Q: What does MACE-MPA-0 (machine-learned potential) give for V4WRu (P4/mmm)?
A: The bulk elastic modulus is 266 GPa.

Q: What does SevenNet-l3i5 (machine-learned potential) give for HfTi2Mo2N5 (R3m)?
A: The bulk elastic modulus is 283 GPa.

Q: What does DFT-PBEsol give for trigonal IrCu$_4$Ag (No. 156)?
A: The bulk elastic modulus is 185 GPa.

Task: estimate the PET-OMat-S (machine-learned potential) result for tetragonal Fe$_7$Pt$_2$Co$_5$ (No. 123).
Answer: bulk elastic modulus 186 GPa

Q: What does DFT (LDA) give for hexagonal BiSeBr (No. 186)?
A: The bulk elastic modulus is 27 GPa.

Q: What does rVV10 give for monoclinic C$_{14}$H$_8$Te$_2$ (No. 14)?
A: The bulk elastic modulus is 11 GPa.

Q: What does DFT (LDA) give for tetragonal Li$_5$PTe (No. 123)?
A: The bulk elastic modulus is 38 GPa.

Q: What does DFT-PBEsol give for tetragonal CaCoNiGe$_2$ (No. 119)?
A: The bulk elastic modulus is 100 GPa.

Task: estimate the DFT-r2SCAN result for orthorhombic InS (Pnnm).
Answer: bulk elastic modulus 29 GPa

Task: estimate the SevenNet-l3i5 (machine-learned potential) result for rhombohedral TaCoSi (No. 166).
Answer: bulk elastic modulus 170 GPa

Q: What does GFN1-xTB (tight binding) give for trigonal ordered In$_{0.25}$Al$_{0.75}$P$_{0.75}$As$_{0.25}$ (No. 156)?
A: The bulk elastic modulus is 68 GPa.

Task: estimate the DFT-r2SCAN result for cubic BaCrSe$_3$ (No. 221) (remark: not the ground state).
Answer: bulk elastic modulus 58 GPa

Task: estimate the MACE-MPA-0 (machine-learned potential) result for orthorhombic Rb$_2$Ag$_2$HfSe$_4$ (No. 21).
Answer: bulk elastic modulus 20 GPa

Q: What does rigid-ion Morse (force field) give for orthorhombic ZnSiO$_3$ (No. 62)?
A: The bulk elastic modulus is 243 GPa.
In experiments on ZnSiO3 (clinopyroxene P21/c), the bulk modulus is 68 GPa (high-pressure phase).

Task: estimate the DFT-r2SCAN result for LiLuNiSi (F-43m) (on the lattice of LiScNiSi).
Answer: bulk elastic modulus 151 GPa

Q: What does DFT-PBEsol give for SrPtSn2Ge (I4mm) (on the lattice of SrNiSn2Ge)?
A: The bulk elastic modulus is 106 GPa.

Q: What does PET-OMat-S (machine-learned potential) give for orthorhombic Fe$_3$GeN (No. 63)?
A: The bulk elastic modulus is 132 GPa.

Q: What does DFT-PBEsol give for tetragonal RbMg$_4$PAs$_2$ (No. 123) (at the lattice parameters of CsMg$_4$PAs$_2$)?
A: The bulk elastic modulus is 25 GPa.

Q: What does PET-OMat-S (machine-learned potential) give for monoclinic TiMoTaC$_3$ (No. 12)?
A: The bulk elastic modulus is 295 GPa.

Q: What does DFT-PBEsol give for Na2H4ScO4Cl (P4/nmm)?
A: The bulk elastic modulus is 31 GPa.

Q: What does SevenNet-0 (machine-learned potential) give for LaMgBi2 (I4/mmm)?
A: The bulk elastic modulus is 40 GPa.

Q: What does DFT-PBEsol give for MnCo3Te2Se2 (Cmm2)?
A: The bulk elastic modulus is 61 GPa.

Q: What does DFT-PBEsol give for InAl5PAs5 (Pmm2)?
A: The bulk elastic modulus is 72 GPa.

Q: What does GFN1-xTB (tight binding) give for tetragonal Ti$_3$HfCN$_3$ (No. 123)?
A: The bulk elastic modulus is 223 GPa.